Computed values

the aqueous equilibrium [Cu(H2O)6]²⁺ + C2O4²⁻ ⇌ [Cu(C2O4)(H2O)4] + 2 H2O (ligand, in any protonation state: oxalate) was studied in ωB97M-V/C-PCM//B3LYP-D4 with no outer waters (remark: the same calculation in ωB97M-V/SMD missed its lab check), where its log K for binding at 25 °C equals 25.7. gaseous Si(O)H2 (name: dihydridooxosilicon) was studied in PBE0-D3(BJ)//ωB97X-D3(BJ) (remark: the ion is at best metastable), where its adiabatic ionisation potential (AIP) equals 10.37 eV. Within harmonic transition-state theory on RPBE//rev-vdW-DF2, the reaction of adsorbed HCl with adsorbed O to form adsorbed OH and adsorbed Cl on rhodium (111) (remark: no saddle, as the path falls straight to the products) is found to have a log10 k_fwd (s⁻¹ per site, unit coverages) at 200 °C of 11.0, a log10 k_fwd (s⁻¹ per site, unit coverages) at 300 °C of 11.0, a log10 k_fwd (s⁻¹ per site, unit coverages) at 400 °C of 11.0 and a log10 of the reverse rate constant in s⁻¹ at 300 °C, per site at unit coverages of 4.6. Within ωB97M-V/SMD//B3LYP-D4, the aqueous cleavage of the Si-O bond of Si(OH)3-OSi(OH)3 (a cluster model of SiO2) by water (helped by H2PO4⁻) (3 further explicit waters, etchant at 1 mol/L, associative path) (remark: this method missed its lab check) is found to have an electronic energy of the pre-reaction complex with respect to the separated reactants of -86.3 kJ/mol, an electronic energy of TS1 (Si–O bond formation and H transfer) relative to the separated reactants of -12.6 kJ/mol, a ΔEel(separated reactants → intermediate adduct) of -30.7 kJ/mol, an E_elec(TS2, Si–O breaking and H transfer) − E_elec(separated reactants) of -17.6 kJ/mol and a product complex (PC) electronic energy relative to infinitely separated reactants of -62.6 kJ/mol. The reaction Cl* + H* → HCl(g) (recombinative desorption) at the two atoms of one dimer (Si-Cl and Si-H) on otherwise clean Si0.25Ge0.75(001)-(2×1) coherently strained to Si (−3.0% strain) (A = 2.36 nm² per surface cell) was studied in r2SCAN+rVV10 (remark: one random arrangement of the alloy), where its zero-point correction to ΔE_rxn, to the separated products equals -0.08 eV. Within r2SCAN ΔSCF on r2SCAN+rVV10 geometries, a C atom (bonded to 2 H and 2 C) of intact adsorbed EtCOOH on uncovered (111) face of copper (surface coverage 1.14 nm⁻²) (remark: its lab check passed, but had no case like this; the hole is probably overscreened in this small cell; a charge-transfer final state, so the main line may lie higher) is found to have a binding energy of the C 1s photoemission line (zero at the Fermi level, calibrated using one measured line) of 286.24 eV. A N–Sn defect pair (N_O–Sn_In) in IGZO (space group P2/m) (Ga and Zn ordered in rows, charge 0, on the O site with 1 Ga at 1.94 Å and 3 In at 2.21 to 2.23 Å and the In site with 6 O at 2.17 to 2.23 Å, atom: Sn with 1 N at 2.09 Å and 5 O at 2.11 to 2.17 Å, part of the defect) was studied in r2SCAN ΔSCF (remark: such values missed their lab check, which had only other elements), where its Sn 3d core-level shift with respect to Sn_Ga in the +1 charge state equals -0.97 eV, its initial-state Sn 3d binding-energy shift with respect to the Sn_Ga defect with charge +1 equals -0.86 eV and its final-state contribution to the Sn 3d core-level shift relative to Sn on the Ga site in charge state +1 equals -0.11 eV. Within RPBE//rev-vdW-DF2, Ni(PF3)3 adsorbed on Ni/Si-terminated NiSi(111) precovered with 13.0 Si per nm² (1.54 nm² cell) (remark: the same calculation in rev-vdW-DF2 missed its lab check on clean surfaces; the search may have missed a lower arrangement of the layer) is found to have an energy of formation from Ni(s), HF(g), PH3(g) and H2(g) of -4.25 eV and an E_ads − E_ads(clean surface), positive if weaker of 0.16 eV.